SrGa2As2O7 [R32] was studied in r2SCAN, where its largest longitudinal e equals 0.13 C/m², its largest longitudinal d equals 2.0 pC/N, its largest shear d equals 4.1 pC/N, its size of hydrostatic d equals 0.0 pC/N, its largest longitudinal g equals 19.9 mV m/N and its largest thickness coupling k2 equals 0.1 %.

Within r2SCAN+U and HSE06, CuCoAs2O7 [P1] is found to have a largest longitudinal e of 1.41 C/m², a largest longitudinal d of 12.7 pC/N, a largest shear d of 18.4 pC/N, a size of hydrostatic d of 6.5 pC/N, a largest longitudinal g of 96.2 mV m/N and a largest thickness coupling k2 of 10.2 %.

Within r2SCAN+rVV10 and r2SCAN, ordered MgSe0.75S0.25 [R3m] is found to have a largest longitudinal e of 0.31 C/m², a largest longitudinal d of 5.6 pC/N, a largest shear d of 9.8 pC/N, a size of hydrostatic d of 0.1 pC/N, a largest longitudinal g of 92.9 mV m/N and a largest thickness coupling k2 of 1.8 %.

Within r2SCAN, MgCO3 [P321] is found to have a largest longitudinal e of 0.08 C/m², a largest longitudinal d of 0.5 pC/N, a largest shear d of 1.0 pC/N, a size of hydrostatic d of 0.0 pC/N, a largest longitudinal g of 7.4 mV m/N and a largest thickness coupling k2 of 0.0 %.

K3WOS4H [Pmn2_1] was studied in r2SCAN+rVV10 and r2SCAN, where its largest longitudinal e equals 0.12 C/m², its largest longitudinal d equals 3.6 pC/N, its largest shear d equals 6.9 pC/N, its size of hydrostatic d equals 3.3 pC/N, its largest longitudinal g equals 69.6 mV m/N and its largest thickness coupling k2 equals 0.7 %.

Within r2SCAN+rVV10 and r2SCAN, ordered MgTe0.8S0.2 [P3m1] is found to have a largest longitudinal e of 0.41 C/m², a largest longitudinal d of 10.3 pC/N, a largest shear d of 15.3 pC/N, a size of hydrostatic d of 0.9 pC/N, a largest longitudinal g of 138 mV m/N and a largest thickness coupling k2 of 3.5 %.

InSnO2F [P4mm] was studied in r2SCAN+rVV10 and r2SCAN, where its largest longitudinal e equals 0.67 C/m², its largest longitudinal d equals 20.8 pC/N, its largest shear d equals 50.7 pC/N, its size of hydrostatic d equals 4.6 pC/N, its largest longitudinal g equals 233 mV m/N and its largest thickness coupling k2 equals 6.0 %.

BaLuFe4O7 [P21] was studied in r2SCAN+U and HSE06, where its largest longitudinal e equals 0.85 C/m², its largest longitudinal d equals 9.6 pC/N, its largest shear d equals 18.6 pC/N, its size of hydrostatic d equals 0.1 pC/N, its largest longitudinal g equals 63.7 mV m/N and its largest thickness coupling k2 equals 2.8 %.

PtNa2Se2 [Cmc2_1] was studied in r2SCAN, where its largest longitudinal e equals 0.14 C/m², its largest longitudinal d equals 3.1 pC/N, its largest shear d equals 3.1 pC/N, its size of hydrostatic d equals 3.0 pC/N, its largest longitudinal g equals 29.5 mV m/N and its largest thickness coupling k2 equals 0.4 %.

Bi2ZnCaBa [Cmc2_1] was studied in r2SCAN+rVV10 and r2SCAN, where its largest longitudinal e equals 0.71 C/m², its largest longitudinal d equals 16.6 pC/N, its largest shear d equals 23.8 pC/N, its size of hydrostatic d equals 2.5 pC/N, its largest longitudinal g equals 76.3 mV m/N and its largest thickness coupling k2 equals 4.3 %.

RuAsP [Pmn21] was studied in r2SCAN, where its largest longitudinal e equals 0.07 C/m², its largest longitudinal d equals 0.4 pC/N, its largest shear d equals 0.8 pC/N, its size of hydrostatic d equals 0.5 pC/N, its largest longitudinal g equals 1.6 mV m/N and its largest thickness coupling k2 equals 0.0 %.

Al2BaSb2O7 [R32] was studied in r2SCAN, where its largest longitudinal e equals 0.26 C/m², its largest longitudinal d equals 3.8 pC/N, its largest shear d equals 7.6 pC/N, its size of hydrostatic d equals 0.0 pC/N, its largest longitudinal g equals 45.7 mV m/N and its largest thickness coupling k2 equals 0.7 %.